[PET-OMAD-S+D3(BJ) (machine-learned potential)] PbCsCl2Br perovskite [P4/mmm, tetragonal]: formation enthalpy = -1.56 eV per atom
[PBE] lanthanum lead tantalum oxide (LaPb2TaO6) [R3, rhombohedral]: formation enthalpy = -2.31 eV per atom
[PW91] D019 WCo3 [P63/mmc] (remark: doubtful: it includes the strain energy of another functional's geometry): formation enthalpy = -0.06 eV per atom
[PBEsol] Zn4OSe3 [R3m, rhombohedral]: formation enthalpy = -0.72 eV per atom
[MACE-MPA-0 (machine-learned potential)] La3SrAs3S [P-6m2, hexagonal]: formation enthalpy = -1.45 eV per atom
[PBE+D3(BJ)] W3VS6Se2 [P3m1]: formation enthalpy = -0.85 eV per atom
[PBEsol] hafnium titanium vanadium oxide (HfTi2VO8) [P2/m, monoclinic]: formation enthalpy = -3.04 eV per atom
[LAK] AlIn3O6 [R-3] (remark: doubtful: it includes the strain energy of another functional's geometry): formation enthalpy = -2.25 eV per atom
[PBE] hafnium tantalum carbide (HfTaC2) [Cm, monoclinic]: formation enthalpy = -0.86 eV per atom
[PBE] WGeSi [I4mm, tetragonal]: formation enthalpy = -0.11 eV per atom
[r2SCAN] chromium niobium sulfide (CrNbS4) [Cmmm, orthorhombic] (remark: doubtful: it includes the strain energy of another functional's geometry): formation enthalpy = -0.89 eV per atom
[PBE] Li-Mg-Pt-Ni compound Li2Mg4PtNi [R-3m, rhombohedral]: formation enthalpy = -0.38 eV per atom
[PET-MAD-S 1.6 (machine-learned potential)] InGa2AlAs4 [Cm]: formation enthalpy = -0.44 eV per atom
[PBE+D3(BJ)] SbNbBi2I2 [P-6m2, hexagonal]: formation enthalpy = 0.05 eV per atom
[PBEsol] SnHg4SeTe4 [R3m, rhombohedral]: formation enthalpy = -0.14 eV per atom
[SevenNet-0 (machine-learned potential)] rock-salt GdP: formation enthalpy = -1.63 eV per atom
[r2SCAN] lanthanum nickel zinc silicide (LaNi2ZnSi) [I4mm, tetragonal]: formation enthalpy = -0.53 eV per atom
[PBE+D3(BJ)] CuPt-ordered GaP0.5As0.5 (remark: doubtful: it includes the strain energy of another functional's geometry): formation enthalpy = -0.35 eV per atom
[PET-OMat-S (machine-learned potential)] Sc2MnSe4 [Fd-3m]: formation enthalpy = -1.34 eV per atom
[PBEsol] indium gold antimonide (InAuSb2) [P-4m2, tetragonal]: formation enthalpy = 0.08 eV per atom
[LDA] rutile-type ZrO2 (remark: doubtful: it includes the strain energy of another functional's geometry): formation enthalpy = -3.75 eV per atom; vs measured: ZrO2 (baddeleyite, P21/c): formation enthalpy = -1100.6 kJ/mol
[PBE] La-Fe-Rh-Zn compound La2FeRh2Zn [Pnma, orthorhombic]: formation enthalpy = -0.44 eV per atom
[r2SCAN] KLaHfO4 [P4/nmm]: formation enthalpy = -3.43 eV per atom
[MACE-MPA-0+D3(BJ) (machine-learned potential)] alpha-quartz SiO2 [P3221]: formation enthalpy = -3.00 eV per atom; vs measured: formation enthalpy = -3.1471 eV/atom (alpha quartz)
[PET-MAD-S 1.6 (machine-learned potential)] ordered Sn0.2Si0.3Ge0.5 [R3m, rhombohedral]: formation enthalpy = 0.07 eV per atom
[PBEsol] niobium vanadium oxide (NbV3O8) [P2/m, monoclinic]: formation enthalpy = -2.52 eV per atom
[PBE+U] lead cadmium vanadium oxide (Pb2CdV2O8) [P21/m, monoclinic]: formation enthalpy = -2.00 eV per atom
[LDA] Ag-Pd-Au-In compound AgPd2AuIn2 [P3m1, trigonal] (remark: doubtful: it includes the strain energy of another functional's geometry): formation enthalpy = -0.31 eV per atom
[PBE] Pt-Ag-Cu-Ta compound PtAgCuTa [Pmmm, orthorhombic]: formation enthalpy = 0.01 eV per atom
[PET-OMat-S (machine-learned potential)] platinum antimonide (Pt7Sb) [Fm-3m, cubic]: formation enthalpy = -0.12 eV per atom
[MACE-MPA-0+D3(BJ) (machine-learned potential)] sodium lanthanum titanium oxide (NaLaTi2O6) [P4/mmm, tetragonal]: formation enthalpy = -3.26 eV per atom
[PET-OMat-S (machine-learned potential)] TiTaNb2Ir8 [R3m]: formation enthalpy = -0.28 eV per atom